Simulation summary

Calculations on the reaction O-[C3H9Si]* + Ru(EtCp)2 → O-Ru(EtCp)* + [C3H9Si]EtCp (Ru(EtCp)2 = bis(ethylcyclopentadienyl)ruthenium) at a full inhibitor layer of (dimethylamino)trimethylsilane (bound by SiMe3(NMe2) + H* → SiC3H9* + C2H7N; 2.8 per nm²), less one molecule per cell, on a-SiO₂ with an OH site density of 4.1 sites/nm² (1.45 nm² cell) with r2SCAN+rVV10 (remark: not checked against measurements; a higher saddle may lie on the way; from a constrained structure, not a true saddle; one patch of a glass that a learned potential made; the slab has a lower form) yield a transition-state energy (relative to the separated reactants) of 3.09 eV and an activation barrier (from the adsorbed state) of 3.85 eV.
Calculations on the reaction N-H* + Hf(NMe2)4 → N-Hf(NMe2)3* + HNMe2 (Hf(NMe2)4 = tetrakis(dimethylamido)hafnium) at a full inhibitor layer of CF3COOH (bound by CF3COOH + NH2* → C2O2F3* + NH3; 3.4 per nm²), less one molecule per cell, on a-Si₃N₄ with an areal density of 4.3 per nm² for NH₂ and 4.3 per nm² for NH (1.16 nm² cell) with rev-vdW-DF2//r2SCAN+rVV10 (remark: not checked against measurements; its edge-sharing tetrahedra may be unusually reactive; one patch of a glass that a learned potential made; the slab has a lower form) yield a transition-state energy (relative to the separated reactants) of 0.20 eV, an activation barrier (from the adsorbed state) of 0.86 eV, a shift of the transition-state energy by the inhibitor (inhibited less uninhibited surface, each at its best site) of 0.83 eV, a reaction energy (from the separated reactants to the adsorbed products) of -0.01 eV and a reaction energy (from the separated reactants to the separated products) of 0.14 eV.
With optB88-vdW//r2SCAN+rVV10, we obtain for the reaction O-H* + MoO2Cl2 → O-MoO2Cl* + HCl at a full inhibitor layer of isopropanol (bound by iPrOH + OH* → C3H7O* + H2O; 3.6 per nm²) on amorphous Al2O3 with 7.2 OH per nm² (1.11 nm² cell) (remark: not checked against measurements; one patch of a glass that a learned potential made; the slab has a lower form) a transition-state energy (relative to the separated reactants) of 0.00 eV, an activation barrier (from the adsorbed state) of 0.58 eV, a reaction energy (from the separated reactants to the adsorbed products) of -0.14 eV and a reaction energy (from the separated reactants to the separated products) of 0.01 eV.
Calculations on the reaction [C3H7O]* + Hf(NMe2)4 → NMe2* + [C3H7O]Hf(NMe2)3 (Hf(NMe2)4 = tetrakis(dimethylamido)hafnium) at a full inhibitor layer of isopropanol (bound by iPrOH → C3H7O* + ½ H2; 3.8 per nm²) on bare Ru(0001) (1.57 nm² cell) with rev-vdW-DF2//r2SCAN+rVV10 (remark: not checked against measurements; the top may be a constrained point on the way into the layer) yield a transition-state energy (relative to the separated reactants) of 1.02 eV.